compound & space group & functional & ΔEf [eV per atom] \\
\hline
Ba₂CdSe₃ & Pnma, #62 & r2SCAN+rVV10 & -1.87 \\
CdGa₄Sb₄S & Cm, #8 & HSE06+D3 & -0.27 \\
ZrCo4Ga3 & R-3m & r²SCAN & -0.27 \\
Ti₂TaC₂ & C2/c, #15 & GGA-PBEsol & -0.77 \\
Ta₄Al₃ & P6/mmm, #191 & r²SCAN & -0.26 \\
Sr₃Au₁₁ & Immm, #71 & r2SCAN+rVV10 & -0.53 \\
Mg₂CdTeSe₂ & Imm2, #44 & r2SCAN+rVV10 & -1.09 \\
Ca₄₈HfGe₇O₆₄ & Fm-3m, #225 & r²SCAN & -3.00 \\
Na₆GaAs₃ & P-1, #2 & r2SCAN+rVV10 & -0.58 \\
LaRh₃ & Pm-3m, #221 & r²SCAN & -0.35 \\
NiIrGe₂ & Pmc2₁, #26 & r²SCAN & -0.31 \\
Sn2O3 & R-3 & optB86b-vdW & -1.60 \\
Mg₄CdTe₅ & I-4, #82 & r2SCAN+rVV10 & -0.93 \\
In₂GeI₈ & C2/m, #12 & r2SCAN+rVV10 & -0.50 \\
RaSr₃Ca₄Co₄(PO₄)₈ & P1, #1 & r2SCAN+U & -2.82 \\
Ca₂Ni₃O₈ & C2/m, #12 & r2SCAN+U+rVV10 & -1.58 \\